Simulation summary

GeSeTe, sheet by HSE06 (remark: doubtful: this k-mesh is coarse for a metal) -> work function 5.3 eV